Compound	Symmetry	Method	Real permittivity ε′ at 633 nm	Imaginary part of the dielectric constant at a wavelength of 633 nm
LaMg₆Ga₂	P4/mmm	DFT (r2SCAN)	-15	27
Zr2IrPt3Si4	P-4m2	DFT (r2SCAN)	14	23
ErZnTl	P63/mmc	DFT (r2SCAN)	-3.8	18
Zr₅PdZn₄	P4/mmm	DFT (r2SCAN)	1.8	24
Hf₃Cu₂Al₇	R3̄m	DFT (r2SCAN)	2.4	28
Ba₂Pd₄SnSb₃	P4̄m2	DFT (r2SCAN)	-6.5	8.0
TiIrGa₂	Cmcm	DFT (r2SCAN)	-1.1	21
Sm₄MgRh	F4̄3m	DFT (r2SCAN)	-0.41	22
La3Ag2Zn	P4/mmm	DFT (r2SCAN)	-4.5	14
TmPtSn	P6̄2m	DFT (r2SCAN)	5.0	22
La₂NiAgC	P4/mmm	DFT (r2SCAN)	-0.02	13
ScRu₂Ga	P4/mmm	DFT (r2SCAN)	-0.86	8.5
Y₄CuSe₃	I4/mmm	DFT (r2SCAN)	0.53	8.8
Y₂Au₃Si	Pmm2	DFT (r2SCAN)	-3.6	16
FeCo₄Zn₂	Cmmm	DFT (r2SCAN)	-5.7	17
TaAl₁₀	Fd3̄m	DFT (r2SCAN)	-7.6	33
Ba2In6Sn	P-3m1	DFT (r2SCAN)	-10	20
alpha-Pt₂Si	-	DFT (r2SCAN)	-6.5	18
La₂Pd₃InSi₄	P4̄m2	DFT (r2SCAN)	4.2	16
AgAuSn₆	R3̄	DFT (r2SCAN)	-29	23
La₂RhZn₃Ge₄	P4̄m2	DFT (r2SCAN)	-6.0	25
Nb₆MoPt	Pm3̄	DFT (r2SCAN)	-12	36
Ge₂Te₂S	Cmc2₁	r2SCAN+rVV10	7.7	15
YCu₆Zn₆	Immm	DFT (r2SCAN)	-16	13
LaZnGa	P6₃/mmc	DFT (r2SCAN)	0.31	16
Pd₄Cu₃Sb	Pmma	DFT (r2SCAN)	-7.4	17
Y₂MgZn₂	Cmmm	DFT (r2SCAN)	-6.3	15
Zr₃GeC₂	P6₃/mmc	DFT (r2SCAN)	0.87	21
ScRuRhSb	F4̄3m	DFT (r2SCAN)	13	20
Ti₂Rh₅Ge	Pbam	DFT (r2SCAN)	19	34
Sc2CoIn8	P4/mmm	DFT (r2SCAN)	-7.4	31
MgAuZn	Cmcm	DFT (r2SCAN)	-10	22